Calculated properties

A (11-20)-oriented surface of thallium cadmium chromium chloride (TlCdCrCl6) (P312) (6.5 Å thin film) was studied in HSE06, where its ionisation energy equals 7.95 eV.
Within r2SCAN, a (1 1 0)-oriented surface of alpha-manganese(IV) oxide (20.6 Å thin film) (remark: not the ground state) is found to have an ionisation energy of 7.39 eV.
A (11-20)-oriented surface of calcium magnesium telluride (Ca4MgTe5) (R-3m) (8.8 Å thin film) was studied in PBEsol, where its ionisation energy equals 4.49 eV.
Within BEEF-vdW, a (0 1 0)-oriented surface of Ti2ZrGeO8 (Cmm2) (9.9 Å thin film) is found to have an ionisation energy of 7.33 eV.